Simulation summary

* silicon (Si), Co in an interstitial position, charge +1, spin 1, about Td symmetry, nucleus: Si with 4 Si at 2.35 to 2.36 Å, 4.52 Å from the atom with the most spin, mean of 12 alike: PBEsol on HSE06 geometries (remark: the isotropic part lacks core polarization) isotropic ²⁹Si hyperfine coupling a -3.08 MHz, axial ²⁹Si hyperfine coupling b (A∥ = a + 2b) -0.99 MHz
* 4H-silicon carbide, H-Mg pair (H_i–Mg_Si), 4H polytype, charge +1, spin 1, on the quasi-cubic site of Si, about Cs symmetry, nucleus: Si with 4 C at 1.85 to 1.88 Å, 1.85 Å from the atom with the most spin, mean of 2 alike: r2SCAN on HSE06 geometries (remark: the isotropic part lacks core polarization) isotropic ²⁹Si hyperfine coupling a 12.3 MHz, axial ²⁹Si hyperfine coupling b (A∥ = a + 2b) 0.29 MHz
* beta-silicon nitride (P6_3/m), substitutional Pt impurity at the Si site, charge -1, spin 1/2, about C1 symmetry, nucleus: Si with 4 N at 1.66 to 1.74 Å, 3.11 Å from the atom with the most spin: PBEsol on HSE06 geometries (remark: the isotropic part lacks core polarization) isotropic ²⁹Si hyperfine coupling a -7.29 MHz, axial ²⁹Si hyperfine coupling b (A∥ = a + 2b) -0.98 MHz
* α-quartz SiO2 (P3221), As on Si's site next to F on O's site, charge +1, spin 1/2, about C1 symmetry, nucleus: Si with 4 O at 1.59 to 1.67 Å, 3.02 Å from the atom with the most spin: DD-PBE0 on HSE06 geometries (remark: this charge is never the stable one; the isotropic part lacks core polarization) isotropic ²⁹Si hyperfine coupling a 5.95 MHz, axial ²⁹Si hyperfine coupling b (A∥ = a + 2b) 0.29 MHz
* hafnon (hafnium orthosilicate), substitutional F impurity at the O site, charge 0, spin 1/2, about Cs symmetry, nucleus: Si with 3 O at 1.61 to 1.62 Å and 1 Si at 2.66 Å, with the most spin: DD-PBE0 on HSE06 geometries (remark: this charge is never the stable one; the isotropic part lacks core polarization) isotropic ²⁹Si hyperfine coupling a -804 MHz, axial ²⁹Si hyperfine coupling b (A∥ = a + 2b) -49.6 MHz
* zinc blende SiGe, H-vacancy pair (H_i–Vac_Si), an ordered alloy, charge -1, spin 1, about C3v symmetry, nucleus: Si with 4 Ge at 2.40 to 2.41 Å, 6.19 Å from the atom with the most spin, mean of 6 alike: DD-PBE0 on HSE06 geometries (remark: the isotropic part lacks core polarization) isotropic ²⁹Si hyperfine coupling a -4.96 MHz, axial ²⁹Si hyperfine coupling b (A∥ = a + 2b) -1.15 MHz
* wurtzite GaN (P63mc), Si on Ga's site next to a vacancy of Ga, charge -1, spin 1/2, about C1 symmetry, nucleus: Si with 4 N at 1.69 to 1.81 Å, part of the defect, 5.15 Å from the atom with the most spin: PBEsol on HSE06 geometries (remark: the isotropic part lacks core polarization) isotropic ²⁹Si hyperfine coupling a -0.40 MHz, axial ²⁹Si hyperfine coupling b (A∥ = a + 2b) -0.12 MHz
* Si2N2O (Cmc21), C on N's site, charge 0, spin 1/2, about C1 symmetry, nucleus: Si with 1 O at 1.62 Å and 3 N at 1.72 to 1.73 Å, 4.44 Å from the atom with the most spin: PBEsol on HSE06 geometries (remark: the isotropic part lacks core polarization) isotropic ²⁹Si hyperfine coupling a -6.86 MHz, axial ²⁹Si hyperfine coupling b (A∥ = a + 2b) -0.88 MHz